{"formula": "orthorhombic AuAgNa2F8", "sg": "Fmmm, No. 69", "xc": "MS0", "remark": "doubtful", "average electron effective mass [m0]": 2.21}